MgTiPd (P4/nmm, no. 129) by r2SCAN → lattice constant a 3.160 Å, lattice constant c 10.07 Å